We ran rev-vdW-DF2//r2SCAN+rVV10 on the reaction AsH2C(CH3)3(g) → AsHC(CH3)3* + H* (dissociative adsorption; AsHC(CH3)3 goes to the Si atom and H to the Ge atom) at the two atoms of one dimer (bare Si and bare Ge) on otherwise H-covered Si(001)-2×1 (2.36 nm² cell) (remark: not checked against measurements) and found that its adsorption energy before reaction (negative if bound) is -1.22 eV and its reaction energy (from the separated reactants to the product) is -2.06 eV.